| formula | case | theory | remark | ZPE correction to E_D [eV] |
|---|---|---|---|---|
| additional Ar atom in a-Ti37Al27C36 | averaged over cells | r²SCAN | not checked against measurements; a site's energy may be too low, if the glass itself settled; a saddle's energy may be too low, if the glass itself settled; a most stable site has a host atom moved to another place, and a lower one may have been missed; an unconverged hop may be higher; leaves out a cell with no converged saddle; a learned potential made the glass | -0.01 |